* clean TiN(100), Ti atom (in Cl3Ti; bonded to 3 Cl, and to N and Ti of the surface) of the adsorbed product of the step TiCl4 → TiCl3* + Cl*, coverage 0.86 per nm²: r2SCAN ΔSCF on r2SCAN+rVV10 geometries (remark: its lab check passed, but had no case like this; not fully relaxed in its magnetic state; the product may have lower forms; less sure for a transition metal in a compound) initial-state part of the Ti 2p3/2 shift (relative to the substrate's own line) 0.11 eV